[r2SCAN] Co5GaB2 (Immm): theoretical band gap = 0.00 eV